When Bi2P3N7 (P-421m) is calculated with r2SCAN meta-GGA, the net magnetic moment is 0.00 μB/atom.
We ran r2SCAN+rVV10 on the (001) surface of PbBiTeI3 (P-4m2) and found that its surface energy is 0.22 J/m2.
When a (2 1 0) slab of InTaO$_{3}$ (Fd-3m) is calculated with r2SCAN meta-GGA, the surface energy is 0.99 J/m2.
When ordered Ge$_{0.125}$Si$_{0.875}$C (Pmm2) is calculated with r2SCAN meta-GGA, the density is 3.60 g/cm³, the energy above competing phases is 50 meV/atom and the cohesive energy is 6.30 eV/atom.
We ran G0W0@r2SCAN (with r2SCAN's spin-orbit coupling added) on GaGeCN (P3m1) and found that its computed least direct gap by G0W0 with spin-orbit coupling is 3.31 eV and its computed excess of the least direct gap over the band gap by G0W0 with spin-orbit coupling is 0.00 eV.
We ran Boltzmann equation in r2SCAN+U on Rb$_{5}$Cu$_{5}$O$_{8}$(O$_{2}$)$_{2}$ (C2/m) (temperature: 300) and found that its mean lattice thermal conductivity in r2SCAN+U at 300 K is 0.85 W/(m K), its lattice thermal conductivity in its worst direction at 300 K by the Boltzmann equation in r2SCAN+U is 0.68 W/(m K), its ratio of the best direction's lattice thermal conductivity to the worst's at 300 K by the Boltzmann equation in r2SCAN+U is 1.45, its mean width of the phonons, as a share of their frequency, at 300 K by the Boltzmann equation in r2SCAN+U is 5.88 % and its share of the lattice thermal conductivity that is tunnelling between modes at 300 K by the Boltzmann equation in r2SCAN+U is 27.25 %.
We ran r2SCAN meta-GGA on Pr22ThOs7Tl4 (Cmc21) and found that its density is 9.05 g/cm³, its energy above competing phases is 21 meV/atom and its states at Fermi level is 0.90 per eV per atom.
When Ag$_{2}$Bi$_{4}$O$_{7}$ (Cc) is calculated with optB86b-vdW, the net magnetic moment is 0.00 μB/atom.
When CuNOF$_{4}$ (Cc) is calculated with a learned potential, harmonic, on a structure that the potential relaxed and DFT didn't, the lowest optical phonon at Γ (negative if imaginary) by a learned potential is 55 cm⁻¹, the highest phonon at Γ without the LO shift by a learned potential is 2358 cm⁻¹, the lowest phonon among the waves that double the cell (negative if imaginary) by a learned potential is 29 cm⁻¹, the most imaginary phonon (negative, or 0 if there is none) by a learned potential is 0 cm⁻¹, the top of the phonon spectrum by a learned potential is 2364 cm⁻¹ and the mean phonon frequency by a learned potential is 374 cm⁻¹.
We ran r2SCAN meta-GGA on Na4BeN2 (R-3m) and found that its shear modulus is 26 GPa and its Young's modulus is 66 GPa.
We ran r2SCAN meta-GGA on Y$_{2}$Rh$_{2}$Sn (P4/mbm) and found that its volume is 21.0 Å³/atom.
We ran r2SCAN meta-GGA on ordered Mg$_{0.25}$Zn$_{0.75}$O (Pmc2$_{1}$) and found that its formation energy is -1.94 eV/atom.
When beryllium diboride (Cmcm) is calculated with r2SCAN meta-GGA, the formation energy is -0.11 eV/atom. Experiment gives BeB2 (phase not stated) a formation enthalpy of -15.5 kcal/mol (298 K).
We ran Boltzmann transport with scattering in proportion to the density of states (r2SCAN's bands fitted to HSE06's, with spin-orbit coupling) on CaPb$_{4}$Se$_{5}$ (I4/m) (temperature: 600, bands: hse06, doping: 19) and found that its Seebeck coefficient with 10¹⁹ electrons per cm³ at 600 K, with scattering in proportion to the density of states is -283 μV/K and its Seebeck coefficient with 10¹⁹ holes per cm³ at 600 K, with scattering in proportion to the density of states is 379 μV/K.
When CaCu5-type YCu$_{5}$ (P6/mmm) is calculated with r2SCAN meta-GGA, the density is 7.74 g/cm³, the energy above competing phases is -34 meV/atom, the cohesive energy is 4.13 eV/atom and the states at Fermi level is 0.47 per eV per atom.
We ran r2SCAN meta-GGA on ordered Sn$_{1.75}$Si$_{0.25}$O (C2) and found that its net magnetic moment is 0.00 μB/atom.
When Cs$_{2}$Li$_{2}$SnO$_{4}$ (P-1) (temperature: 300) is calculated with Boltzmann equation in PET-MAD, on a structure that the potential relaxed and DFT didn't, the share of the lattice thermal conductivity that is tunnelling between modes at 300 K by the Boltzmann equation in a learned potential is 36.00 %, the share of the heat-carrying phonons' scattering that is by four-phonon collisions at 300 K by the Boltzmann equation in a learned potential is 11.0 %, the free path beyond which half of the heat is carried at 300 K by the Boltzmann equation in a learned potential is 3.6 nm, the lattice thermal conductivity along a at 300 K by the Boltzmann equation in a learned potential is 0.86 W/(m K), the lattice thermal conductivity along b at 300 K by the Boltzmann equation in a learned potential is 0.80 W/(m K) and the lattice thermal conductivity along c at 300 K by the Boltzmann equation in a learned potential is 0.64 W/(m K).
When potassium ditungstate (P2$_{1}$/c) is calculated with G0W0@r2SCAN, the computed excess of the least direct gap over the band gap by G0W0, before the exciton is 0.69 eV.
When Cd4Mn5Te9 (I-4m2) is calculated with r2SCAN+rVV10, the volume is 32.5 Å³/atom.
When DyPtAl (Pnma) is calculated with r2SCAN meta-GGA (remark: 4f moments left out), the net magnetic moment is 0.00 μB/atom.
When NbNi$_{4}$Zn (F-43m) is calculated with r2SCAN meta-GGA (remark: the magnetic order is undecided), the largest atomic moment is 0.14 μB, the magnetisation is 0.07 T, the size of the spin polarisation at Fermi level is 28 % and the lead of parallel spins over the best other order is 3 meV per magnetic atom.
When Cs$_{6}$Ti$_{2}$O$_{7}$ (P2$_{1}$/c) is calculated with r2SCAN meta-GGA, the bulk modulus is 33 GPa.
We ran HSE06 hybrid DFT on Li$_{5}$Ag$_{3}$Ti$_{4}$O$_{12}$ (C2/m) and found that its computed least direct gap is 3.37 eV, its computed band gap with spin-orbit coupling is 3.36 eV, its density is 4.90 g/cm³ and its energy above competing phases is 4 meV/atom.
When CoSbTe (P2$_{1}$3) is calculated with r2SCAN meta-GGA, the bulk modulus is 100 GPa.
We ran r2SCAN+rVV10 on Au$_{2}$Zn$_{3}$ (Cmcm) and found that its bulk modulus is 134 GPa.
When Zn$_{2}$AuInTe$_{4}$ (Pmn2$_{1}$) is calculated with strained cells' levels (r2SCAN, without spin-orbit coupling), the holes' deformation potential is 2.4 eV.
We ran r2SCAN, Reuss's bound at 300 K on LuYCo4 (F-43m) and found that its Reuss bulk modulus at 300 K by r2SCAN is 113.3 GPa.
We ran DD-RSH-CAM with spin-orbit coupling on cesium selenite (P-3m1) and found that its computed band gap is 7.65 eV.
We ran a fit to the RPA's screening (on r2SCAN's bands) on Ba2Sr2AsPH2 (P21) and found that its inverse range of the screening is 1.16 Å⁻¹.
When NaBa$_{4}$Y$_{2}$B$_{8}$O$_{18}$IBr$_{2}$ (P4$_{2}$nm) is calculated with r2SCAN meta-GGA, the static dielectric constant is 9.6.
When the (102) surface of BePdSe2 (P42/mmc) is calculated with r2SCAN meta-GGA, the surface energy is 0.70 J/m2.
We ran r2SCAN meta-GGA on Hf$_{5}$Te$_{4}$ (I4/m) and found that its mean ε2 of the transitions between bands from 800 to 2500 nm is 31.2, its mean absorption of a small sphere in water from 700 to 1350 nm is 6.8 μm² per μm³ and its mean absorption of a small sphere in water from 400 to 700 nm is 19.0 μm² per μm³.